Simulation summary

[r2SCAN+rVV10] monoclinic (P21/c) HfO2 with Al on 6.25% of the cation sites and H on 3.12% of the anion sites, stress-free, one quasi-random Hf30Al2O62H2 cell: effective coordination number around H = 2.3, mean H bond length = 2.045 Å